{"formula": "Al3Hf", "sg": "No. 139", "case": "Hf monovacancy, D022 structure", "xc": "PBEsol + transition-state theory with r2SCAN vibrations", "remark": "the same calculation in r2SCAN missed its lab check on diffusion in compounds", "log10 of the defect's own diffusion coefficient in cm²/s at 300 °C (in the basal plane)": -25.1}
{"formula": "the Al adatom on Al-terminated D023 Al3Zr(001)", "case": "ideal cut, lowest-energy termination", "xc": "r2SCAN + transition-state theory with r2SCAN vibrations", "remark": "this method missed its lab check on pure metals' adatoms; this ideal face wouldn't be stable in equilibrium", "log10 of the defect's own diffusion coefficient in cm²/s at 300 °C": -7.0}